At the r2SCAN meta-GGA level, Hf4C3P [R-3m] shows a Hf-5d N(E_F) per eV per Hf atom of 0.18, a C-2p N(E_F) per eV per C atom of 0.065 and a P-3p N(E_F) per eV per P atom of 0.12.

At the r2SCAN meta-GGA level, FeNb4S8 [P6_3/mmc, hexagonal] shows a Fe-3d N(E_F) per eV per Fe atom of 0.53, a Nb-4d N(E_F) per eV per Nb atom of 0.73 and a S-3p N(E_F) per eV per S atom of 0.10.

At the r2SCAN meta-GGA level, Nb6VPd [I4/mmm] shows a Nb-4d N(E_F) per eV per Nb atom of 0.76, a V-3d N(E_F) per eV per V atom of 1.19 and a Pd-4d N(E_F) per eV per Pd atom of 0.33.

At the r²SCAN+rVV10 level, Rb3U3GeSe8 [R-3m, rhombohedral] shows a U-6d N(E_F) per eV per U atom of 0.15, a U-5f N(E_F) per eV per U atom of 1.00, a Ge-4s N(E_F) per eV per Ge atom of 0.002, a Ge-4p N(E_F) per eV per Ge atom of 0.005 and a Se-4p N(E_F) per eV per Se atom of 0.049.

At the r2SCAN meta-GGA level, TiVWMo [F-43m, cubic] shows a Ti-3d N(E_F) per eV per Ti atom of 0.83, a V-3d N(E_F) per eV per V atom of 0.95, a W-5d N(E_F) per eV per W atom of 0.43 and a Mo-4d N(E_F) per eV per Mo atom of 0.49.

At the r2SCAN meta-GGA level, Mg2Pt2Ga3 [C2/m, monoclinic] shows a Pt-5d N(E_F) per eV per Pt atom of 0.14, a Ga-4s N(E_F) per eV per Ga atom of 0.045 and a Ga-4p N(E_F) per eV per Ga atom of 0.29.

According to r2SCAN meta-GGA, CoCrTe6 [R-3, rhombohedral] has a Co-3d N(E_F) per eV per Co atom of 0.40, a Cr-3d N(E_F) per eV per Cr atom of 0.30, a Te-5s N(E_F) per eV per Te atom of 0.019 and a Te-5p N(E_F) per eV per Te atom of 0.34.

According to r²SCAN+rVV10, CaLa2P [R-3m] has a Ca-3d N(E_F) per eV per Ca atom of 0.40, a La-5d N(E_F) per eV per La atom of 0.38, a La-4f N(E_F) per eV per La atom of 0.036 and a P-3p N(E_F) per eV per P atom of 0.043.

At the r2SCAN meta-GGA level, ThCr2Si2-type BaCo2As2 shows a Ba-5d N(E_F) per eV per Ba atom of 0.45, a Co-3d N(E_F) per eV per Co atom of 0.81, an As-4s N(E_F) per eV per As atom of 0.021 and an As-4p N(E_F) per eV per As atom of 0.32.

According to r2SCAN meta-GGA, Ti12ZnGa3 [P4/mmm, tetragonal] has a Ti-3d N(E_F) per eV per Ti atom of 1.03, a Zn-3d N(E_F) per eV per Zn atom of 0.017, a Ga-4s N(E_F) per eV per Ga atom of 0.012 and a Ga-4p N(E_F) per eV per Ga atom of 0.17.

According to r²SCAN+rVV10, MnInSn2Se5 [Cmc2_1, orthorhombic] has a Mn-3d N(E_F) per eV per Mn atom of 0.17, an In-5s N(E_F) per eV per In atom of 0.003, an In-5p N(E_F) per eV per In atom of 0.006, a Sn-5s N(E_F) per eV per Sn atom of 0.075, a Sn-5p N(E_F) per eV per Sn atom of 0.048 and a Se-4p N(E_F) per eV per Se atom of 0.17.

At the r²SCAN+rVV10 level, LaIn4SnS8 [R3m] shows a La-5d N(E_F) per eV per La atom of 0.063, a La-4f N(E_F) per eV per La atom of 0.010, an In-5s N(E_F) per eV per In atom of 0.20, an In-5p N(E_F) per eV per In atom of 0.086, a Sn-5s N(E_F) per eV per Sn atom of 0.008 and a Sn-5p N(E_F) per eV per Sn atom of 0.077.

At the r2SCAN meta-GGA level, BaPt2Al9 [I41/amd] shows a Ba-5d N(E_F) per eV per Ba atom of 0.41, a Pt-5d N(E_F) per eV per Pt atom of 0.16 and an Al-3p N(E_F) per eV per Al atom of 0.24.

According to r2SCAN meta-GGA, Lu5Mg24 [I-43m] has a Lu-5d N(E_F) per eV per Lu atom of 1.61 and a Lu-4f N(E_F) per eV per Lu atom of 0.001.

At the r2SCAN meta-GGA level, Y3Pt2AuIn3 [P-62m, hexagonal] shows an Y-4d N(E_F) per eV per Y atom of 0.64, a Pt-5d N(E_F) per eV per Pt atom of 0.17, an Au-5d N(E_F) per eV per Au atom of 0.060, an In-5s N(E_F) per eV per In atom of 0.023 and an In-5p N(E_F) per eV per In atom of 0.47.

According to r2SCAN meta-GGA, Y3Rh2Pd [P4/mmm, tetragonal] has an Y-4d N(E_F) per eV per Y atom of 0.47, a Rh-4d N(E_F) per eV per Rh atom of 0.50 and a Pd-4d N(E_F) per eV per Pd atom of 0.16.

According to r2SCAN meta-GGA, MnNi3 [P6_3/mmc, hexagonal] has a Mn-3d N(E_F) per eV per Mn atom of 0.37 and a Ni-3d N(E_F) per eV per Ni atom of 0.55.

At the r2SCAN meta-GGA level, SrCaGaGe [Amm2, orthorhombic] shows a Sr-4d N(E_F) per eV per Sr atom of 0.24, a Ca-3d N(E_F) per eV per Ca atom of 0.27, a Ga-4s N(E_F) per eV per Ga atom of 0.011, a Ga-4p N(E_F) per eV per Ga atom of 0.38, a Ge-4s N(E_F) per eV per Ge atom of 0.002 and a Ge-4p N(E_F) per eV per Ge atom of 0.18.

According to r2SCAN meta-GGA, Sr2TaNbO6 [Fm-3m, cubic] has a Sr-4d N(E_F) per eV per Sr atom of 0.054, a Ta-5d N(E_F) per eV per Ta atom of 0.67, a Nb-4d N(E_F) per eV per Nb atom of 1.25 and an O-2p N(E_F) per eV per O atom of 0.051.

At the r2SCAN meta-GGA level, Sc2Zr4C3S3 [C2/c] shows a Sc-3d N(E_F) per eV per Sc atom of 0.48, a Zr-4d N(E_F) per eV per Zr atom of 0.72, a C-2p N(E_F) per eV per C atom of 0.081 and a S-3p N(E_F) per eV per S atom of 0.063.

At the r2SCAN meta-GGA level, La2NiIr [Amm2, orthorhombic] shows a La-5d N(E_F) per eV per La atom of 0.63, a La-4f N(E_F) per eV per La atom of 0.064, a Ni-3d N(E_F) per eV per Ni atom of 0.24 and an Ir-5d N(E_F) per eV per Ir atom of 0.23.

At the r2SCAN meta-GGA level, LaIr3P [I4mm, tetragonal] shows a La-5d N(E_F) per eV per La atom of 0.17, a La-4f N(E_F) per eV per La atom of 0.059, an Ir-5d N(E_F) per eV per Ir atom of 0.58 and a P-3p N(E_F) per eV per P atom of 0.16.

According to r2SCAN meta-GGA, PrCoAl4 [Pmma, orthorhombic] has a Pr-5d N(E_F) per eV per Pr atom of 0.51, a Co-3d N(E_F) per eV per Co atom of 0.40 and an Al-3p N(E_F) per eV per Al atom of 0.097.

According to r2SCAN meta-GGA, La2Mg3Sn4 [Cmce, orthorhombic] has a La-5d N(E_F) per eV per La atom of 0.44, a La-4f N(E_F) per eV per La atom of 0.12, a Sn-5s N(E_F) per eV per Sn atom of 0.040 and a Sn-5p N(E_F) per eV per Sn atom of 0.54.

At the r2SCAN meta-GGA level, Nb5N6 [P6_3/mcm, hexagonal] shows a Nb-4d N(E_F) per eV per Nb atom of 0.69 and a N-2p N(E_F) per eV per N atom of 0.15.

According to r2SCAN meta-GGA, CrFe2Pt [I4/mmm] has a Cr-3d N(E_F) per eV per Cr atom of 0.45, a Fe-3d N(E_F) per eV per Fe atom of 0.54 and a Pt-5d N(E_F) per eV per Pt atom of 0.14.

According to r²SCAN+rVV10, Ba6N3Se [P2_1/m, monoclinic] has a Ba-5d N(E_F) per eV per Ba atom of 0.079, a N-2p N(E_F) per eV per N atom of 0.052 and a Se-4p N(E_F) per eV per Se atom of 0.005.

According to r2SCAN meta-GGA, Sc2Mn3Ru [P6_3/mmc, hexagonal] has a Sc-3d N(E_F) per eV per Sc atom of 0.59, a Mn-3d N(E_F) per eV per Mn atom of 0.50 and a Ru-4d N(E_F) per eV per Ru atom of 0.33.

According to r2SCAN meta-GGA, V5Ni4Pd [P4/mmm, tetragonal] has a V-3d N(E_F) per eV per V atom of 0.91, a Ni-3d N(E_F) per eV per Ni atom of 0.66 and a Pd-4d N(E_F) per eV per Pd atom of 0.29.

At the r2SCAN meta-GGA level, Sc3PTe2 [C2/m] shows a Sc-3d N(E_F) per eV per Sc atom of 1.03, a P-3p N(E_F) per eV per P atom of 0.031, a Te-5s N(E_F) per eV per Te atom of 0.004 and a Te-5p N(E_F) per eV per Te atom of 0.067.

At the r2SCAN meta-GGA level, FePd5Au4 [P4/mmm, tetragonal] shows a Fe-3d N(E_F) per eV per Fe atom of 0.74, a Pd-4d N(E_F) per eV per Pd atom of 0.49 and an Au-5d N(E_F) per eV per Au atom of 0.15.

According to r2SCAN meta-GGA, Ir3Cu [R-3m] has an Ir-5d N(E_F) per eV per Ir atom of 0.80 and a Cu-3d N(E_F) per eV per Cu atom of 0.20.